DFT results

Co7MgSi16 (space group #225), dilute-limit Mg incorporation / r2SCAN meta-GGA / heat of solution of the dopant 1.34 eV / heat of solution of the dopant at saturation 1.52 eV / change of volume by one atom of the dopant 6.6 Å³ / binding energy of the dopant with a vacancy 0.64 eV
InO3Y (space group #185), (21-30) surface / r2SCAN+rVV10 / surface energy 1.4 J/m2
Fe4Ni5Zn (space group Pmmm) / r2SCAN meta-GGA / volume 11 Å³/atom
In5Sb3SnTe (space group #1), neutral In vacancy (V_In) / r2SCAN+rVV10 / change of the net moment by a vacancy 0.00 μB
La3O6Rh (space group #148) / r2SCAN meta-GGA / density 6.60 g/cm³ / energy above competing phases 61 meV/atom / cohesive energy 6.39 eV/atom
V6FeNi (space group Pm-3), (111) surface / r2SCAN meta-GGA / surface energy 3.0 J/m2
L12 La3In (space group Pm-3m) / r2SCAN meta-GGA / energy of the cheapest swap of two unlike atoms 1.15 eV
orthorhombic F3Y, start: r²SCAN / G0W0@r2SCAN / least direct gap by G0W0 from r2SCAN 12.26 eV / excess of the least direct gap over the band gap by G0W0 from r2SCAN 0.00 eV